First-principles data

1. Ru2CoAgAl4 (space group R-3m): LDA D(E) averaged from about 0.2 eV below to about 0.2 eV above EF 0.387 states/eV per atom
2. MgMnO3 (space group R-3, #148): PBE (remark: not the ground state) B0 166 GPa
3. Y3GeN3O2 (space group Fmm2, #42), +0.75% (001) biaxial strain: HSE06@PBE calculated energy gap 3.62 eV
4. PdZnAl4 (space group I422), +2.4% biaxial strain in the (100) plane: PBE atomic volume 16.6 Å³ per atom
5. ScZnGe (space group P-62m, #189): PET-OMat-S (machine-learned potential) atomic volume 17.8 Å³ per atom
6. AgBSi (space group P63/mmc, #194): TPSS (remark: doubtful: it includes the strain energy of another functional's geometry) ΔHf 0.38 eV atom⁻¹
7. LaYAl2O6 (space group I-42m), +1.6% biaxial strain in the (001) plane: PBE calculated energy gap 3.75 eV
8. MgB2Br8 (space group P-3m1, #164), under 8 GPa pressure: rSCAN calculated energy gap 1.82 eV
9. La2Cl3Br3 (space group P-6, #174): PBE calculated energy gap 3.51 eV
10. VZn2Al (space group P4/mmm): PBE ΔHf -0.15 eV atom⁻¹
11. wurtzite CdS (space group P63mc): PBEsol calculated energy gap 1.09 eV [measured: band gap = 2.42 eV (bulk)]
12. Ga2AlP2As (space group P3m1): MACE-MPA-0 (machine-learned potential) atomic volume 21.7 Å³ per atom
13. V6CN5 (space group P2/m): r²SCAN D(E) averaged from about 0.4 eV below to about 0.4 eV above EF 0.767 states/eV per atom
14. SbBN2 (space group R3): PBE+D3(BJ) me* 1.24 m₀
15. Al6InN7 (space group R-3m, #166): PET-OMat-S (machine-learned potential) elastic stiffness c44 146.9 GPa, Voigt-Reuss-Hill Poisson ratio ν_VRH 0.225, polycrystalline longitudinal elastic wave velocity vl 9.736 km/s, transverse elastic wave velocity in the polycrystal 5.799 km/s, elastic Debye temperature θD 917.2 K
16. InGa4P5 (space group I-4, #82): MACE-MPA-0 (machine-learned potential) ΔHf -0.38 eV atom⁻¹